Formula	Space group	System	Method	Se Bader charge q (ground state) [e]	Change in Se Bader charge relative to the perfect crystal [e]
zinc blende ZnSe	F4̄3m, cubic	Al–H defect pair (Al_Zn–Hᵢ), charge 0, atom: Se with 1 Al at 2.44 Å and 3 Zn at 2.46 to 2.48 Å, 2.4 Å from the defect	r2SCAN meta-GGA	-1.02	-0.22